DFT results

compound	symmetry	theory	computed minimum direct band gap [eV]	computed band gap with SOC [eV]
CsCuTe₂SeS	P2₁2₁2₁	HSE06	1.69	1.40